crystal & system & functional & remark & result \\
\hline
amorphous SiO2 (1.4 free OH per nm²) & ligand transfer O* + NbF5 → O-NbF4* + F*, which hands F to a top Si atom (originally bonded to 4 O), 1.45 nm² cell & ωB97M-V//r2SCAN+rVV10 & not checked against measurements; a lower path may exist; one patch of a glass that a learned potential made; the site is in a strained three-membered ring; the surface is metastable, as it has a lower form & Ea from the adsorbed state 1.24 eV; ΔETS (relative to the separated reactants) 0.02 eV; backward reaction barrier 1.60 eV; overall barrier (largest rise from any state to a later one) 1.24 eV \\
hydrogen-passivated silicon (110) surface outside the reaction site & reaction Br* + H* → HBr(g) (recombinative desorption) at two bonded surface atoms (Si-Br and Si-H), 1.25 nm² cell & r2SCAN+rVV10 & this method missed its lab check on barriers; the saddle may be that of another motion & activation energy Ea 2.89 eV; reverse activation energy from the adsorbed products 0.08 eV; overall activation energy, largest rise from any state to a later one, with desorption included 3.17 eV \\